Computed values

According to GW (G0W0 from PBE), tetragonal GaAl2As3 (space group I-4m2, tetragonal) (+2% biaxial strain in the (001) plane, other dimensions held) has a calculated min. direct gap of 1.532 eV.